According to r²SCAN, BaCuGe [#194] has a density of 5.83 g/cc, an energy above the convex hull of competing phases of 70 meV atom⁻¹, an atomisation energy per atom of 3.68 eV per atom and an electronic DOS g(EF) of 0.69 per eV per atom.
At the r²SCAN level, Ba₂OsH₆ [#225] shows a density of 5.98 g/cc and an atomisation energy per atom of 3.56 eV per atom.
According to r²SCAN, ordered Ba₀.₅Ca₀.₅RhH₃ [#99] has a density of 5.86 g/cc, an energy above the convex hull of competing phases of 22 meV atom⁻¹, an atomisation energy per atom of 3.50 eV per atom and an electronic DOS g(EF) of 0.14 per eV per atom.
At the r²SCAN level, Zr₄MoSb [#164] shows a density of 7.70 g/cc, an energy above the convex hull of competing phases of 342 meV atom⁻¹, an atomisation energy per atom of 5.23 eV per atom and an electronic DOS g(EF) of 0.78 per eV per atom.
According to r²SCAN, Li₂TiCl₆ [#162] has a density of 2.48 g/cc, an energy above the convex hull of competing phases of 53 meV atom⁻¹ and an atomisation energy per atom of 3.63 eV per atom.
According to GGA-PBEsol, Zr₃V₂Si₃ [#193] has a density of 5.94 g/cc and an electronic DOS g(EF) of 0.66 per eV per atom.
According to r²SCAN, La₂(CN₂)NBr [#65] has a density of 5.19 g/cc, an energy above the convex hull of competing phases of -86 meV atom⁻¹ and an atomisation energy per atom of 5.97 eV per atom.
At the r2SCAN+rVV10 level, SnSb₂Te₃I₂ [#166] shows a density of 5.80 g/cc, an energy above the convex hull of competing phases of 7 meV atom⁻¹ and an atomisation energy per atom of 2.70 eV per atom.